First-principles data

RPBE run on Al1 Fe1 La2 O6 (space group P4/mmm), at 4.5 GPa (remark: doubtful) finished: total magnetic moment per atom = 0.26 μ_B/atom
CHGNet 0.3.0 (machine-learned potential) run on ordered Si₀.₅Ge₀.₅ (space group Cc), -3% biaxial strain in the (010) plane, other dimensions held finished: strain energy E_s = 20.30 meV atom⁻¹, average in-plane normal stress (+ tensile, − compressive) = -5.581 GPa